With vdW-DF-cx, we obtain for Hf2TiTe6 (space group P-3m1, no. 164) an E_form of -0.80 eV per atom.
Calculations on Zr3NbN4 (space group Pm-3m, no. 221) with GGA-PBE (remark: doubtful: it includes the strain energy of another functional's geometry) yield an E_form of -1.59 eV per atom.
Calculations on MoReTe4 (space group P-6m2, no. 187) with DFT-LDA yield an E_form of -0.04 eV per atom.
With GGA-PBE, we obtain for Mg3ZnO4 (space group P4/mmm) an E_form of -2.32 eV per atom.
With GGA-PBE, we obtain for GaAl3O6 (space group Cm, no. 8) an E_form of -2.72 eV per atom.
With PBE+U, we obtain for Gd2AuCd11 (space group Pmc2_1, no. 26) an E_form of -0.15 eV per atom.
With GGA-PBEsol, we obtain for InAl5N3As3 (space group P3m1) an E_form of -0.47 eV per atom.
With GGA-PBEsol, we obtain for In2Ga4AlAs7 (space group Imm2, no. 44) an E_form of -0.28 eV per atom.